Calculated properties

Within DFT (r2SCAN), LiCdInO3 in C2/m, no. 12 is found to have a volume of 12 Å^3/atom. Li4Y3Ni4Sb4 in P-43m was studied in DFT (r2SCAN), where its volume equals 18 Å^3/atom.